- CsLiSnBr4Cl2 [C2], -3% biaxial strain in the (001) plane: WC (remark: without LO-TO splitting) highest optical phonon frequency at Γ 321 1/cm
- zirconium tungsten molybdenum nitride ZrWMoN2 [Cc]: MACE-MPA-0 (machine-learned potential) cell volume per atom 12.3 A^3/atom
- GaB2N2Sb [P3m1]: LDA calculated bandgap energy 0.00 eV
- Sb3AlN3P [P3m1], on the lattice of In3AlN3P: SCAN+rVV10 DOS within ~0.2 eV of E_F 0.365 states/eV per atom
- intermetallic Mg2LaZn4 [I4/mmm]: r²SCAN DOS within ~0.2 eV of E_F 0.397 states/eV per atom
- intermetallic AuSnBi [F-43m]: HSE bulk elastic modulus 70 GPa
- platinum boride Pt2B [Pnnm]: r2SCAN-L calculated bandgap energy 0.00 eV
- intermetallic Ta2V3Cr [R-3m]: HSE DOS within ~0.2 eV of E_F 0.367 states/eV per atom
- Pd4Si [Cmmm]: r2SCAN+rVV10 DOS within ~0.2 eV of E_F 0.377 states/eV per atom
- intermetallic Nb2RuNi [P4/mmm]: r2SCAN+rVV10 DOS within ~0.2 eV of E_F 0.846 states/eV per atom, Fermi velocity averaged over the Fermi surface 5.160 10⁵ m/s
- potassium indium iodide K3InI4 [I4/mmm], +1% uniaxial strain along [100]: SevenNet-0 (machine-learned potential) total energy per atom referenced to zero strain 0.336 meV atom⁻¹, uniaxial stress (tension positive) 0.227 GPa
- intermetallic LaCoAl5 [P4/mmm], at 3 GPa: r2SCAN+rVV10 cell volume per atom 17.7 A^3/atom
- thallium tin telluride Tl2SnTe [I-42d]: B1WC cell volume per atom 37.5 A^3/atom
- Al4N3P [Cm]: GGA-PBEsol (remark: without LO-TO splitting) highest optical phonon frequency at Γ 678 1/cm
- YRu2GeSi [I4mm], +3% biaxial strain in the (001) plane: r²SCAN lowest ω_opt(Γ) (< 0 if imaginary) 117.7 1/cm
- A15 vanadium-gallium: GGA-PBEsol DOS within ~0.2 eV of E_F 1.821 states/eV per atom
- In2Ga2N3Sb [Amm2]: r2SCAN+SOC cell volume per atom 17.5 A^3/atom
- TaWN [P4/nmm]: PET-OMAD-S (machine-learned potential) cell volume per atom 12.3 A^3/atom
- InBPSb [Pmm2]: revTPSS (remark: doubtful: it includes the strain energy of another functional's geometry) E_f 0.09 eV atom⁻¹
- lithium zinc scandium selenide LiZn2ScSe4 [I-42m]: SG4 calculated bandgap energy 2.07 eV
- cadmium yttrium lead oxide CdY2PbO6 [R3], on the lattice of CdBi2PbO6: HSE calculated lowest direct bandgap 2.626 eV
- LaYS2 [R-3m]: SevenNet-l3i5 (machine-learned potential) (remark: without LO-TO splitting) highest optical phonon frequency at Γ 277 1/cm
- Ba2STe [R-3m]: PET-OMAD-S (machine-learned potential) bulk elastic modulus 37 GPa
- LuRu2B2 [I4/mmm]: GGA-PBEsol DOS within ~0.2 eV of E_F 0.595 states/eV per atom, arithmetic mean of the Voigt and Reuss shear moduli 56.86 GPa, E_Hill 131.2 GPa, single-crystal elastic constant C11 140.6 GPa, single-crystal elastic constant C12 -24.76 GPa, single-crystal elastic constant C13 54.41 GPa